Calculated properties

Crystal & Case & Functional & Remark & Result \\
\hline
a-GaZnO (Ga:Zn = 2:1) & Ga atom (bonded to 4 O; 3.57 Å from the defect) at an O vacancy (charge +2; the missing O was bonded to 2 Ga and 1 Zn; nearest metals Ga at 1.9 Å, Ga at 2.2 Å, Zn at 2.5 Å, Ga at 3.4 Å and Ga at 3.5 Å) & DFT-r2SCAN & such values missed their lab check; a learned potential made the glass; the sign means little, as η is near 1 & ⁷¹Ga quadrupole coupling constant (C_Q) -8.2 MHz; electric field gradient asymmetry parameter 0.92 \\
a-InGaO (In:Ga = 1:5) & Ga atom (bonded to 4 O; 3.56 Å from the defect) at interstitial H (charge -1; as H on metal; nearest metals Ga at 1.9 Å, In at 1.9 Å, Ga at 3.0 Å, Ga at 3.2 Å and Ga at 3.5 Å) & DFT-r2SCAN & such values missed their lab check; a learned potential made the glass; usually not the lowest form at this charge & ⁷¹Ga quadrupole coupling constant (C_Q) 20.6 MHz; electric field gradient asymmetry parameter 0.19 \\
a-GaZnO (Ga:Zn = 5:1) & Ga atom (bonded to 4 O; 2.58 Å from the defect) at interstitial H (charge +1; as a hydroxyl; nearest metals Ga at 2.3 Å, Ga at 2.4 Å, Ga at 2.6 Å, Zn at 2.6 Å and Ga at 3.1 Å) & HSE06 on r2SCAN geometries & such values missed their lab check; a learned potential made the glass & ⁷¹Ga quadrupole coupling constant (C_Q) 14.6 MHz \\
amorphous In-Ga-Zn oxide (In:Ga:Zn = 1:4:1) & Ga atom (bonded to 5 O; 3.47 Å from the defect) at an O vacancy holding one H (charge -1; as H on metal; the missing O was bonded to 3 Ga and 1 Zn; nearest metals Ga at 1.5 Å, Ga at 1.8 Å, Zn at 2.2 Å, Ga at 2.4 Å and Zn at 3.4 Å) & DFT-r2SCAN & such values missed their lab check; a learned potential made the glass; it may ionize in a larger cell; metals trap two of the electrons, and in HSE06 such forms are almost never as stable as charge +1 & ⁷¹Ga quadrupole coupling constant (C_Q) -14.7 MHz; electric field gradient asymmetry parameter 0.11 \\
a-In–Ga–Zn–O with cation ratio In:Ga:Zn = 2:3:1 & Ga atom (bonded to 5 O; 3.93 Å from the defect) at an O vacancy (charge 0; the missing O was bonded to 1 In, 2 Ga and 1 Zn; nearest metals In at 1.6 Å, Ga at 1.7 Å, Ga at 2.3 Å, Zn at 2.8 Å and Ga at 3.4 Å) & LAK on r2SCAN geometries & such values missed their lab check; a learned potential made the glass & ⁷¹Ga quadrupole coupling constant (C_Q) -13.2 MHz \\